Calculated properties

r2SCAN meta-GGA gives rhombohedral La3MgZn4 [R-3m, rhombohedral] a volume per atom of 24.6 A^3/atom.
r2SCAN meta-GGA gives tetragonal TiVGe [I4/mmm, tetragonal] a stiffness matrix element C11 of 185 GPa, a stiffness matrix element C12 of 154 GPa, a stiffness matrix element C13 of 77.1 GPa, a stiffness matrix element C33 of 316 GPa, a stiffness matrix element C44 of 88.3 GPa and a stiffness matrix element C66 of 155 GPa.